DFT results

formula, symmetry, system, functional, result
MnInAlS4, I-4, -, r2SCAN and HSE06, ε_∞ 4.88; ionic contribution to the dielectric constant 2.88; refr. index 2.21; refractive index anisotropy (Δn) 0.021; R (below E_g) 0.142; electronic polarizability 21.9 Å³ per formula unit
Y6NiBr10, P-1, free carriers (electrons), HSE06+SOC, maximum power factor divided by relaxation time at 300 K 12 ×10¹⁰ W/(m K² s); maximum power factor divided by relaxation time at 600 K 26 ×10¹⁰ W/(m K² s); maximum power factor divided by relaxation time at 900 K 34 ×10¹⁰ W/(m K² s)